Simulation summary

Task: estimate the MACE-MPA-0 (machine-learned potential) result for the (100) surface plane of YMnSiN [P4/nmm] (5.4 Å film).
Answer: surface formation energy 1.80 J m⁻²

Q: What does r²SCAN+D3(BJ) give for the (11-20) surface plane of V4GaGeC2 [P-6m2] (7.3 Å film)?
A: The DOS within ~0.2 eV of E_F is 0.748 states/eV per atom.